First-principles data

With r2SCAN with HSE06 band edges, we obtain for vanadium incorporated on the Zn sublattice in hexagonal calcium zinc oxysulfide in P63mc, hexagonal (defect formation energy minimized over growth conditions) (remark: further charges may be stable) a formation energy with the Fermi level at midgap of 1.49 eV. Calculations on Sr vacancy in Sr2TiO3F2 in P4/nmm (site 2c at 0.25 0.25 0.4, in the growth that favours it most) with r2SCAN with HSE06 band edges (remark: further charges may be stable) yield a defect formation energy at the valence band maximum (q = -1) of 2.69 eV and a defect formation energy at the valence band maximum (q = -2) of 3.75 eV. Calculations on migration of the Ag interstitial in alpha-silver gallate (ion charge: 1, path: the easiest) with HSE06 on a learned potential's paths yield a diffusion barrier of 0.06 eV. With r2SCAN+rVV10, we obtain for triclinic ZnIn2TeSe3(001) in P1, triclinic (terminated by a half-occupied layer of In over Te, from the bulk band edges) an EA of 4.24 eV. Calculations on Fe incorporated on the Zn sublattice (Fe_Zn) in cubic zinc monoselenide (defect formation energy minimized over growth conditions) with r2SCAN with HSE06 band edges yield a defect formation energy at the valence band maximum (q = +1) of -0.42 eV, a defect formation energy at the valence band maximum (q = 0) of 0.34 eV and a defect formation energy at the valence band maximum (q = -1) of 2.71 eV. With r2SCAN, we obtain for B2 zirconium cobalt(100) in Pm-3m, cubic (terminated by Zr over Co) a work function Φ of 3.98 eV. Calculations on monoclinic Mo2As3(100) in C2/m, monoclinic (terminated by As over As and As) with r2SCAN yield a surface energy per unit area of 0.74 J m-2. Calculations on N incorporated on the Te sublattice (N_Te) in wurtzite magnesium telluride in P63mc, hexagonal (defect formation energy minimized over growth conditions) with r2SCAN+rVV10 with HSE06 band edges yield a formation energy with the Fermi level at midgap of 1.38 eV.